BaIn2Se4 in Cccm | PBE | density: 4.93 g/cm3 | energy above the convex hull of competing phases: 8 meV/atom | cohesive energy: 3.47 eV per atom
Cs2IO4Cl in P4/mmm, no spin | r²SCAN | density: 4.99 g/cm3 | cohesive energy: 2.94 eV per atom
CsSnI3 in C2/m | r²SCAN | density: 4.24 g/cm3 | energy above the convex hull of competing phases: 44 meV/atom | cohesive energy: 2.57 eV per atom
Mn2GeO6 in P2_1 | r²SCAN | density: 5.56 g/cm3 | energy above the convex hull of competing phases: 4 meV/atom | cohesive energy: 4.98 eV per atom
K2HfTe3 in C2/m | PBE | density: 4.91 g/cm3 | cohesive energy: 3.55 eV per atom
K7Gd4Cu4Mo8O40 in P1 | r²SCAN | density: 4.39 g/cm3 | energy above the convex hull of competing phases: 49 meV/atom | cohesive energy: 5.33 eV per atom | density of states at the Fermi level: 0.12 per eV per atom
BaTaO2N in P3_121 | PBE | density: 8.52 g/cm3 | energy above the convex hull of competing phases: -46 meV/atom | cohesive energy: 6.69 eV per atom
FeNbBr6 in C2 | PBE+U | density: 3.68 g/cm3
MgSiTe3 in Pcca | r2SCAN+rVV10 | density: 4.25 g/cm3 | energy above the convex hull of competing phases: 44 meV/atom | cohesive energy: 3.25 eV per atom
Lu2InC in P6_3/mmc | r²SCAN | density: 9.45 g/cm3 | energy above the convex hull of competing phases: 17 meV/atom | cohesive energy: 5.26 eV per atom | density of states at the Fermi level: 0.38 per eV per atom
Ra2P2S6 in P2_1/c | r2SCAN+rVV10 | density: 4.46 g/cm3 | energy above the convex hull of competing phases: -65 meV/atom | cohesive energy: 4.26 eV per atom
LiBiFe2O6 in Fdd2 | r2SCAN+U | density: 5.97 g/cm3
CrMoI2Cl4 in Fdd2 | r2SCAN+U+rVV10 | density: 3.95 g/cm3
HgO in P3_112 | r2SCAN+rVV10 | density: 10.73 g/cm3 | energy above the convex hull of competing phases: 35 meV/atom | cohesive energy: 2.21 eV per atom [measured: HgO (Pnma): cohesive energy 401.32 kJ/mol (298 K); HgO (red, orthorhombic, Pnma): density 11.1 g/cm³ (298 K)]
Cs2NiO3 in C2/m | r2SCAN+U | density: 4.71 g/cm3 | energy above the convex hull of competing phases: 52 meV/atom
U2O3Cl4 in C2/m | r2SCAN+rVV10 | density: 5.43 g/cm3 | energy above the convex hull of competing phases: -25 meV/atom | cohesive energy: 5.62 eV per atom
Sc3MgRu2 in P4/mmm | r²SCAN | density: 5.29 g/cm3 | energy above the convex hull of competing phases: -21 meV/atom | cohesive energy: 4.89 eV per atom | density of states at the Fermi level: 0.60 per eV per atom
CaInAlP2 in P63mc | r²SCAN | density: 3.52 g/cm3 | energy above the convex hull of competing phases: 51 meV/atom | cohesive energy: 3.80 eV per atom
RbLi(NO3)2 in C2 | r²SCAN | density: 2.47 g/cm3 | energy above the convex hull of competing phases: 20 meV/atom
Y2Co15Cu2 in R-3m | r²SCAN | density: 8.14 g/cm3 | energy above the convex hull of competing phases: 27 meV/atom | cohesive energy: 4.63 eV per atom | density of states at the Fermi level: 0.67 per eV per atom
Gd6FeCuCd in Immm | r²SCAN | density: 7.98 g/cm3 | cohesive energy: 3.84 eV per atom | density of states at the Fermi level: 0.70 per eV per atom
Hf2S in P6_3/mmc, no spin | r2SCAN+rVV10 | density: 11.22 g/cm3 | cohesive energy: 6.68 eV per atom | density of states at the Fermi level: 0.371 per eV per atom [measured: Hf2S (P63/mmc): density 11 g/cm³ (x-ray)]
FeReF7 in Cm | r2SCAN+U | density: 4.86 g/cm3
GeS2 in P4_2/nmc | r2SCAN+rVV10 | density: 3.42 g/cm3 | energy above the convex hull of competing phases: 26 meV/atom | cohesive energy: 3.78 eV per atom [measured: GeS2 (phase not stated): density 2.94 g/cm³ (287 K), cohesive energy 3.63 eV per atom (heats of formation)]